Q: What does rev-vdW-DF2 give for the band of the antisymmetric N-C stretch of CH2 bonded to C and N (mixed with the rock of CH3 bonded to C; one mode per cell) at the reacting site after the step O-H* + SiMe3(NEt2) → O-SiMe2(NEt2)* + CH4 on (101) surface of α-cristobalite SiO₂ with 4.9 Q³ silanols/nm² (in-plane cell area of 1.6 nm²) (remark: the product may have lower forms)?
A: The mean length of the stretching bonds is 1.487 Å.